Simulation summary

DFT (r2SCAN) run on NiCu14Si (Amm2) finished: average net Bader charge per Ni atom = -0.11 e, average net Bader charge per Cu atom = 0.00 e, average net Bader charge per Si atom = 0.12 e
r2SCAN+rVV10 run on K3AgMgCl6 (R-3m) finished: principal EFG component Vzz at the Mg site = -0.046 ×10²¹ V/m², (Vxx − Vyy)/Vzz at the Mg site = 0.00, abs(CQ) for Mg = 0.219 MHz, maximum magnesium nuclear quadrupole resonance (NQR) frequency = 0.066 MHz, principal EFG component Vzz at the Cl site = -2.46 ×10²¹ V/m², (Vxx − Vyy)/Vzz at the Cl site = 0.11
DFT (r2SCAN) run on copper(I) chloride-IV finished: electron occupation of the 3d subshell per copper atom = 9.8, occupied Cu 3d band center relative to the valence band maximum = -1.24 eV, electron occupation of the 3p subshell per chlorine atom = 5.6, occupied Cl 3p band center relative to the valence band maximum = -5.08 eV
DFT (r2SCAN) run on Ni5RhGe2 (Pbam) finished: formation energy per atom = -0.2 eV/atom
r2SCAN+rVV10 run on Cr2TaTe6 (C2/m) finished: DOS at the Fermi level = 0.30 per eV per atom
DFT (r2SCAN) run on Ca3P2F (C2/c) finished: pressure derivative of the band gap = -27.1 meV/GPa, calculated V(dE_g/dV) = 1.22 eV, calculated logarithmic volume derivative of the minimum direct bandgap = 0.91 eV, B = 45.2 GPa
DFT (r2SCAN) run on Hf2Ta3Si4 (P21/c) finished: average net Bader charge per Hf atom = 1.48 e, average net Bader charge per Ta atom = 0.78 e, average net Bader charge per Si atom = -1.33 e
r2SCAN+rVV10 run on TiNbSe4 (C2/m) finished: 450 nm reflectance = 26 %, 550 nm reflectance = 31 %, 633 nm reflectance = 41 %, 650 nm reflectance = 43 %